DFT results

## NbTi2SSe5 (space group P3m1), +3% biaxial strain in the (0001) plane
r2SCAN+rVV10 results
strain component in the direction normal to (0001): -1.662 %

## monoclinic NiPdFe (space group C2/m, No. 12)
AM05 results
magnetization M: 1.25 Bohr magnetons per atom

## Ca2BiTaO6 (space group C2/m)
MS2 results
theoretical smallest direct gap: 2.525 eV

## CaSnTeO6 (space group P312)
MACE-MPA-0 (machine-learned potential) results
formation energy: -1.97 eV/atom

## hexagonal Cd3Ag3Mg2 (space group P-6m2, No. 187)
GGA-PBEsol results
remark: without LO-TO splitting
ω_max(Γ): 246 1/cm

## MgZnAl4Se8 (space group R3m)
MACE-MPA-0 (machine-learned potential) results
remark: without LO-TO splitting
ω_max(Γ): 339 1/cm

## monoclinic YLi2AsO4 (space group P2/m, No. 10)
GGA-PBEsol results
directional harmonic mean hole mass ⟨1/m_h*⟩⁻¹: 0.681 mₑ
median photon energy of the optical transitions: 6.127 eV

## monoclinic CrSeBr (space group C2/m, No. 12), constrained to the CrTeBr lattice
HLE17 results
largest single-site spin moment (m_max): 3.673 μ_B